{"formula": "Sn2GeSiO8", "sg": "Imm2, #44", "case": "neutral O self-interstitial (O_i), 36-atom cell", "xc": "HSE", "calculated largest energy gap near the Fermi level [eV]": 4.054, "calculated ε(lowest unoccupied) − ε(highest occupied) [eV]": 4.054}
{"formula": "SnGe5Si8", "sg": "Imm2, #44", "case": "C atom occupying a Ge lattice site (C_Ge) (site 3 of 5), 1 in 10", "xc": "TM", "calculated largest energy gap near the Fermi level [eV]": 0.208, "calculated ε(lowest unoccupied) − ε(highest occupied) [eV]": 0.208}